Computed values

Calculations on a regular Si atom (as a self-trapping site) near the interface of La-doped HfO2/SiO2 on Si(001) (interface 4 between the lower (001) face of Si and amorphous SiO2, 2.0 Å into the SiO2, 4 O nearest neighbours) with HISS (remark: one site in one model; shallow levels aren't counted) yield a defect charge stable across the Si bandgap of 0.00 e.